First-principles data

Formula & Space group & System & Method & c33 [GPa] & c44 [GPa] & Voigt-Reuss-Hill Poisson ratio ν_VRH & Polycrystalline longitudinal elastic wave velocity vl [km s⁻¹] & S-wave velocity of the polycrystalline material [km s⁻¹] & Elastic Debye temperature θD [K] \\
\hline
Sc₄AgNi₂Cd & R3̄m, #166 & - & r2SCAN meta-GGA & 144.2 & 30.72 & 0.350 & 4.868 & 2.337 & 297.3 \\
Au₃Pd & I4/mmm, #139 & lattice parameters set to Au₃Cu values & r2SCAN meta-GGA & 232.6 & 56.17 & 0.412 & 3.763 & 1.458 & 194.7 \\